{"compound": "PtNiSe4", "space_group": "P2/m", "method": "r²SCAN+rVV10", "ρλ along the worst axis [×10⁻¹⁶ Ω m²]": 30.9, "degree of spin polarization of the current [%]": 30}
{"compound": "InNb2Ti3", "space_group": "P4/mmm", "method": "r2SCAN", "ρλ along the worst axis [×10⁻¹⁶ Ω m²]": 43.5}
{"compound": "Al2SrBa2Si2", "space_group": "Immm", "method": "r2SCAN", "ρλ along the worst axis [×10⁻¹⁶ Ω m²]": 494}
{"compound": "Ir2RhMo", "space_group": "Amm2", "method": "r2SCAN", "ρλ along the worst axis [×10⁻¹⁶ Ω m²]": 10.5}
{"compound": "Mo2V4C3As3", "space_group": "C2/c", "method": "r2SCAN", "ρλ along the worst axis [×10⁻¹⁶ Ω m²]": 16.7}
{"compound": "ZnAg3Mg4", "space_group": "R-3m", "method": "r2SCAN", "ρλ along the worst axis [×10⁻¹⁶ Ω m²]": 11.1}
{"compound": "Zn4Fe3", "space_group": "P63/m", "method": "r2SCAN", "ρλ along the worst axis [×10⁻¹⁶ Ω m²]": 18.5, "degree of spin polarization of the current [%]": 81}
{"compound": "Ba2Pt4InSn", "space_group": "P-3m1", "method": "r2SCAN", "ρλ along the worst axis [×10⁻¹⁶ Ω m²]": 196}
{"compound": "InGe2SbTe5", "space_group": "P3m1", "method": "r²SCAN+rVV10", "ρλ along the worst axis [×10⁻¹⁶ Ω m²]": 64.1}
{"compound": "ordered ScHf0.5Zr2Ti0.5", "space_group": "P4/mmm", "method": "r2SCAN", "ρλ along the worst axis [×10⁻¹⁶ Ω m²]": 22.1}
{"compound": "PtPd3B", "space_group": "Imma", "method": "r2SCAN", "ρλ along the worst axis [×10⁻¹⁶ Ω m²]": 14.5}
{"compound": "Sn2Al3NiSc3", "space_group": "P-62m", "method": "r2SCAN", "ρλ along the worst axis [×10⁻¹⁶ Ω m²]": 28.1}